{"formula": "monoclinic Cu₂Ga₂STe₃", "sg": "C2", "case": "under biaxial strain of -1% in the (001) plane", "xc": "DSH+SOC", "calculated minimum direct band gap [eV]": 1.650}